Calculated properties

Crystal; System; Functional; Remark; C-H separation at the saddle point for the dissociating bond [Å]; Magnitude of the imaginary vibrational wavenumber at the saddle point, slab kept rigid [cm^-1]; net Bader charge of the adsorbate at the transition state [e]; ZPE correction to the forward barrier [eV]
(CH3)2NNH2* → CH3N(CH2)NH2* + H* step on the (111) facet of Rh precovered with 1.3 hfac per nm²; 1.57 nm² cell, hfac: hexafluoroacetylacetonate; rev-vdW-DF2; -; 1.42; 830; 0.34; -0.15
conversion of the ring species cyclo[C(CH)CCCHCH(O)]* to cyclo[C(CH)CCCCH(O)]* with release of H* onto Ir(100); -; rev-vdW-DF2; -; 1.59; 895; -1.23; -0.16
the reaction Ni(iPr-dad)2* → Ni(CH3CH(CH3)NCHCHNC(CH3)CH3)(iPr-dad)* + H* on Ni/Si-terminated NiSi(111) precovered with 3.9 Cl per nm²; 1.54 nm² cell, iPr-dad: 1,4-diisopropyl-1,4-diazabutadiene; rev-vdW-DF2; "the layer rearranges into a higher form than its reference, and a lower one may exist; the search may have missed a lower arrangement of the layer"; 1.61; 456; -0.37; -0.19
elementary step CH2CHCHCH2* → CH2CHCHCH* + H* at the Hf/N-terminated (100) surface of HfN; -; rev-vdW-DF2; -; 1.81; 746; -1.37; -0.18
surface reaction Ru(acac)2(CO)2* -> Ru(CH3C(O)CHC(CH2)O)(acac)(CO)2* + H* on the (10-15) surface of Ru precovered with 5.9 NH per nm²; 1.69 nm² cell, acac: acetylacetonate; rev-vdW-DF2; the search may have missed a lower arrangement of the layer; 1.53; 986; -1.27; -0.17
reaction CoCp2* → Co(cyclo[CCHCHCHCH])(Cp)* + H* on Co/Si-terminated CoSi(100) precovered with 6.4 Cl per nm²; periodic surface cell of 1.56 square nanometres; rev-vdW-DF2; -; 1.88; 457; 0.43; -0.16
C–H bond cleavage in adsorbed cyclopentadiene to give adsorbed Cp and H on Al/Ru-terminated RuAl(110); -; rev-vdW-DF2; -; 1.48; 711; -0.77; -0.14
bond scission CH3* → CH2* + H* on Al/Rh-terminated RhAl(110) bearing 7.9 coadsorbed CH3 per nm²; periodic surface cell of 1.01 square nanometres; rev-vdW-DF2; -; 1.85; 605; -0.84; -0.13
decomposition of CH3CHCHC* into CH2CHCHC* and H* over Si/Ti-terminated TiSi2(131) in the C54 phase (lattice constants ordered a < b < c); -; rev-vdW-DF2; -; 1.70; 857; -2.11; -0.13
the reaction CHCHCHCHC* → CCHCHCHC* + H* on Pt(111); -; rev-vdW-DF2; -; 1.43; 633; -0.24; -0.14
*CH3CH2CH2 → *CH3CHCH2 + *H on Mo5Si3(110) (Si-terminated); -; rev-vdW-DF2; -; 1.56; 940; -0.86; -0.13
the reaction CH3NCH2* → CH3NCH* + H* on Al-terminated D023-ZrAl3(110); -; rev-vdW-DF2; -; 1.59; 798; -1.87; -0.16
*C2H5 → *CH3CH + *H on Ni2Al3(10-11) (Al-terminated); -; rev-vdW-DF2; -; 1.72; 1145; -1.51; -0.17
reaction CH4* → CH3* + H* on Ru/Si-terminated CsCl-type RuSi(110) precovered with 8.2 CH3 per nm²; periodic surface cell of 0.97 square nanometres; rev-vdW-DF2; "the barrier may be too high, as the path starts above the reactants' lowest state; the surface itself rearranges; the layer rearranges into a higher form than its reference, and a lower one may exist"; 1.62; 800; -0.18; -0.08
*CH3CCH2 → *CH3CCH + *H on NiAl(100) (Al-terminated); -; rev-vdW-DF2; -; 1.76; 676; -2.27; -0.10
elementary step CH2C(C)NCCHN* → CHC(C)NCCHN* + H* at the Co/Si-terminated (110) surface of CoSi2; -; rev-vdW-DF2; -; 1.79; 674; -4.06; -0.12
CH2NCH(ads) → CH2NC(ads) + H(ads) on Al/Cu-terminated η2-CuAl(001) in the b < c < a axis setting; -; rev-vdW-DF2; -; 1.68; 553; -1.56; -0.17
reaction Cu(hfac)(cod)* → Cu(CF3C(O)CC(CF3)O)(cod)* + H* on Al-terminated θ-CuAl2(001) precovered with 21.9 Cu per nm²; 1.83 nm² cell, cod: 1,5-cyclooctadiene, hfac: hexafluoroacetylacetonate; rev-vdW-DF2; "the barrier may be far too high, as the path may not begin at the reactant's lowest pose; counts from the reactant's rearranged layer; the top may be too high, as its layer is in a higher form than the reactant's; the layer is metastable"; 1.68; 698; -0.68; -0.17
reaction TiCpCl3* → Ti(cyclo[CCHCHCHCH])Cl3* + H* on Al-terminated γ-TiAl(110) precovered with 5.8 C2H5 per nm²; periodic surface cell of 1.37 square nanometres; rev-vdW-DF2; "the surface itself rearranges; may include a further rebuilding of the surface"; 1.61; 1248; -1.20; -0.19